DFT results

According to PBEsol, PbCu$_{2}$O$_{3}$ [#59] has an average volume per atom of 13.8 Å³ per atom.
According to r²SCAN, B20 cobalt monogermanide ((111)-plane biaxial strain: +1.5%) has an average volume per atom of 12.2 Å³ per atom.
According to HISS, Zr2Ir2Cu [C2/c] (remark: doubtful: it relaxed to a cell whose proportions differ from the given one's by over 8%) has an average volume per atom of 17.2 Å³ per atom.
According to r²SCAN, Mg$_{2}$SiGeP$_{2}$As$_{2}$ [#1] (P1 ordering, 58% unlike pairs) has an average volume per atom of 22.6 Å³ per atom.